GGA-PBEsol predicts that orthorhombic Ti3BO (1 2 1) (space group #62) has an electron work function of 3.1 eV.